DFT results

With PBE0-D3(BJ)//ωB97X-D3(BJ), we obtain for the gas-phase oxidative addition Rh(C2H4)(acac) + H2O → RhH(C2H4)(acac)(OH) (acac: acetylacetonate) (remark: the same calculation in ωB97M-V missed its lab check on transition metals' reaction enthalpies; a species has a lower, rearranged form) a H(products) − H(reactants) at 298 K of -25.5 kJ mol⁻¹. Calculations on the gas-phase reaction HCHO → CO + H2 with CCSD(T)//PBE0-D3(BJ) (remark: not checked against measurements) yield a 298 K enthalpy of reaction of -3.5 kJ mol⁻¹. With PW6B95-D3(BJ)//ωB97X-D3(BJ), we obtain for the homogeneous gas-phase protolytic reaction between CuI and N₂H₄ producing Cu(NH₂NH) and HI (remark: the same calculation in ωB97M-V missed its lab check on transition metals' reaction enthalpies) a H(products) − H(reactants) at 298 K of 185.9 kJ mol⁻¹. With r²SCAN-D4//PBE0-D3(BJ), we obtain for the gas-phase reaction InF3 + H2O → InF2(OH) + HF (remark: not checked against measurements) a molar enthalpy of reaction, Δ_rH_m, at 298 K of 21.7 kJ mol⁻¹.